{"compound": "orthorhombic BaTiO3(010)/CdTe(110) heterojunction", "method": "r2SCAN+rVV10 with HSE06 band edges", "valence band offset of BaTiO3 with respect to CdTe [eV]": -2.09, "conduction band offset of BaTiO3 with respect to CdTe [eV]": 0.13}
{"compound": "1L GaSe/Al(110)", "method": "r2SCAN+rVV10", "W_ad (unrelaxed) [J/m2]": 0.324, "interlayer spacing at the contact [angstrom]": 3.036, "contact work function [eV]": 4.041, "ΔE_vac on adding the sheet [eV]": -0.063}
{"compound": "CaPtO3(010)/hexagonal MoTe2(0001) heterojunction", "method": "r2SCAN+rVV10 with HSE06 band edges", "valence band offset of CaPtO3 with respect to MoTe2 [eV]": -0.22, "conduction band offset of CaPtO3 with respect to MoTe2 [eV]": 1.68}
{"compound": "NiSi contact to AlGaN2(10-10)", "method": "r2SCAN with HSE06 band edges", "remark": "this method failed its lab check", "electron injection barrier [eV]": 1.39, "hole injection barrier [eV]": 2.79}
{"compound": "Pd3Te2(010) deposited on CaHBr(001)", "method": "r2SCAN+rVV10", "remark": "this method failed a lab check: work of separation", "separation work [J/m2]": 0.44}
{"compound": "interface between Bi(0001) and Ti-terminated 211 MAX-type Ti2AlN(0001)", "method": "r2SCAN+rVV10", "ideal work of separation (W_sep) [J/m2]": 1.71, "work of adhesion (capped at twice the metal surface energy) [J/m2]": 0.62, "equilibrium wetting angle θ_eq [deg]": 0, "metal–substrate distance [angstrom]": 2.42}
{"compound": "1L TiS3/ZrSiS", "method": "r2SCAN+rVV10", "W_ad (unrelaxed) [J/m2]": 0.344, "interlayer spacing at the contact [angstrom]": 3.144, "contact work function [eV]": 4.843, "ΔE_vac on adding the sheet [eV]": 0.198}
{"compound": "Ta3Ni deposited on HfO2", "method": "r2SCAN with HSE06 band edges", "remark": "a learned potential made the glass; doubtful", "hole injection barrier [eV]": 4.022}
{"compound": "Er3Si5 contact to Si(110), with segregated Al", "method": "r2SCAN", "energy per unit interface area [J/m2]": 0.59}
{"compound": "TiSi(001) deposited on RuAs2(001)", "method": "r2SCAN+rVV10", "remark": "this method failed a lab check: work of separation", "separation work [J/m2]": 2.81}
{"compound": "I4/m Ti5Se4(100) on P4/mmm MnPt(110)", "method": "r2SCAN+rVV10", "separation work [J/m2]": 1.54, "d_min (film–substrate) [angstrom]": 2.50, "V_CPD [eV]": -0.96}
{"compound": "ZnGa2O4(100)/BaZrN2(001) heterojunction", "method": "r2SCAN+rVV10 with HSE06 band edges", "valence band offset of ZnGa2O4 with respect to BaZrN2 [eV]": -3.36, "conduction band offset of ZnGa2O4 with respect to BaZrN2 [eV]": -0.93}